When neutral Ta_Mo (next to 8 Mo) in TaMo3 (P4/mmm, #123) (32-site supercell, μ_Ta at the Ta-rich limit) is calculated with r2SCAN, the formation energy is -0.55 eV.

We ran BLYP on neutral Al_La (site 1 of 4) in La9AlSn2 (P4/mmm, #123) (24-site supercell, all Δμ = 0 relative to the elemental phases) (remark: doubtful: it includes the strain energy of another functional's geometry) and found that its formation energy is -0.74 eV.

We ran HSE06 on a neutral Ge vacancy (site 2 of 2) in Y8Ge5S (I-4) (28-atom cell, from the pure elements) (remark: doubtful: it includes the strain energy of another functional's geometry) and found that its formation energy is 3.17 eV.

We ran mBEEF on neutral Va_Se (site 3 of 7) in NbW3Se7Te (P3m1, #156) (48-site supercell, all Δμ = 0 relative to the elemental phases) (remark: doubtful: it includes the strain energy of another functional's geometry) and found that its formation energy is 3.26 eV.

When neutral Ar_i in Y6P5As (C2/m, #12) (36-site supercell, all Δμ = 0 relative to the elemental phases) is calculated with PBEsol, the formation energy is 6.40 eV.

We ran SevenNet-l3i5 (machine-learned potential) on neutral Va_H (site 3 of 3) in BaH4O3 (Pmc2_1, #26) (32-site supercell, all Δμ = 0 relative to the elemental phases) and found that its formation energy is 2.88 eV.

We ran SevenNet-l3i5 (machine-learned potential) on a neutral Mg interstitial in MgAu8Al2 (P-1) (33-atom cell, from the pure elements) and found that its formation energy is -0.75 eV.

We ran PET-OMat-S (machine-learned potential) on neutral N_i in In6GaAlN8 (Pm, #6) (32-site supercell, all Δμ = 0 relative to the elemental phases) and found that its formation energy is 2.42 eV.

When neutral Va_Pt in RhCo5Pt2 (I4/mmm, #139) (32-site supercell, all Δμ = 0 relative to the elemental phases) is calculated with r2SCAN (remark: doubtful: it includes the strain energy of another functional's geometry), the formation energy is 1.81 eV.

When neutral Va_Co (4-fold site) in MgCo6SbAs3 (P-6m2, #187) (33-site supercell, all Δμ = 0 relative to the elemental phases) is calculated with r²SCAN+rVV10 (remark: doubtful: it includes the strain energy of another functional's geometry), the formation energy is -0.05 eV.

When neutral In_Al (site 2 of 4) in ordered In0.25Al0.75P (P-4m2, #115) (32-site supercell, all Δμ = 0 relative to the elemental phases) is calculated with HSE06, the formation energy is 0.91 eV.

When neutral Va_Si in Y8Si3Te3Se (R-3m, #166) (30-site supercell, all Δμ = 0 relative to the elemental phases) is calculated with rev-vdW-DF2 (remark: doubtful: it includes the strain energy of another functional's geometry), the formation energy is 2.62 eV.

We ran MS0 on neutral Va_Ge (site 6 of 6) in Sn2Ge6Se7Te (Pm, #6) (32-site supercell, all Δμ = 0 relative to the elemental phases) (remark: doubtful: it includes the strain energy of another functional's geometry) and found that its formation energy is 1.11 eV.

When a neutral La vacancy in LaRhGe2 (Cmcm) (32-atom cell, from the pure elements) is calculated with r²SCAN+rVV10 (remark: doubtful: it includes the strain energy of another functional's geometry), the formation energy is 5.16 eV.

When neutral Sr_i in Ba4Sr5Ir (I4/mmm, #139) (30-site supercell, all Δμ = 0 relative to the elemental phases) is calculated with r2SCAN, the formation energy is 1.51 eV.

We ran PET-OMat-S (machine-learned potential) on neutral Sb_In (site 3 of 3) in In3Al2AsSb4 (Imm2, #44) (30-site supercell, all Δμ = 0 relative to the elemental phases) and found that its formation energy is 1.28 eV.

We ran r2SCAN on neutral Va_Mg in KMgCuS2 (P2/c, #13) (40-site supercell, all Δμ = 0 relative to the elemental phases) and found that its formation energy is 4.75 eV.

When neutral H_i in Cd2ZnSSe2 (P3m1, #156) (36-site supercell, all Δμ = 0 relative to the elemental phases) is calculated with r2SCAN, the formation energy is 2.28 eV.

When neutral Va_As (site 4 of 5) in InGa6P2As5 (Cm, #8) (42-site supercell, all Δμ = 0 relative to the elemental phases) is calculated with LDA (remark: doubtful: it includes the strain energy of another functional's geometry), the formation energy is 3.49 eV.

When neutral Va_In (next to 4 In and 8 Sn) in In3Sn5 (Pmmm, #47) (32-site supercell, μ_Sn at the Sn-rich limit) is calculated with HSE06 (remark: doubtful: it includes the strain energy of another functional's geometry), the formation energy is 0.54 eV.

When neutral Zn_Se (site 3 of 3) in ZnAl2Se3Te (P1, #1) (35-site supercell, all Δμ = 0 relative to the elemental phases) is calculated with r2SCAN, the formation energy is 3.84 eV.

When neutral Va_Se (site 1 of 3) in a sheet of ordered ZrSe1.5Te0.5 (36-site supercell, all Δμ = 0 relative to the elemental phases) is calculated with PBEsol, the formation energy is 2.69 eV.

We ran TM on neutral Va_Bi in Ti2MoBi (P4/mmm, #123) (32-site supercell, all Δμ = 0 relative to the elemental phases) (remark: doubtful: it includes the strain energy of another functional's geometry) and found that its formation energy is 1.92 eV.

We ran SevenNet-0 (machine-learned potential) on neutral Va_O (site 2 of 4) in BaPbTi2O6 (Amm2, #38) (30-site supercell, all Δμ = 0 relative to the elemental phases) (remark: doubtful: it relaxed to a cell whose proportions differ from the given one's by over 8%) and found that its formation energy is 4.87 eV.

When neutral In_P (site 2 of 5) in In5AlP5Sb (P3m1, #156) (48-site supercell, all Δμ = 0 relative to the elemental phases) is calculated with LDA (remark: doubtful: it includes the strain energy of another functional's geometry), the formation energy is 2.27 eV.

We ran PET-OMat-S (machine-learned potential) on a neutral Ge-on-Nb antisite in half-Heusler NbIrGe (F-43m) (24-atom cell, from the pure elements) and found that its formation energy is 1.28 eV.

When a neutral H interstitial in Nb2Pt9Au (P4/mmm) (24-atom cell, from the pure elements) is calculated with PET-MAD-S 1.6 (machine-learned potential), the formation energy is 0.78 eV.

When neutral Al_In in Sc2InAlN4 (Cmmm, #65) (48-site supercell, all Δμ = 0 relative to the elemental phases) is calculated with HSE06 (remark: doubtful: it includes the strain energy of another functional's geometry), the formation energy is -2.50 eV.

We ran r2SCAN on neutral Va_N (next to 3 Hf and 2 Zr) in Hf2ZrN4 (Cmcm, #63) (42-site supercell, all Δμ = 0 relative to the elemental phases) (remark: doubtful) and found that its formation energy is 3.14 eV.

We ran LDA on a neutral Nb vacancy in NbVGe2Sb2 (P4mm) (24-atom cell, from the pure elements) (remark: doubtful: it includes the strain energy of another functional's geometry) and found that its formation energy is 2.41 eV.

When neutral Va_Cr in V4CrFe3 (P4/mmm, #123) (32-site supercell, all Δμ = 0 relative to the elemental phases) is calculated with PBEsol, the formation energy is 2.34 eV.

We ran r2SCAN on neutral Co_Sn in La5CoSn (P4/mmm, #123) (28-site supercell, all Δμ = 0 relative to the elemental phases) and found that its formation energy is 3.79 eV.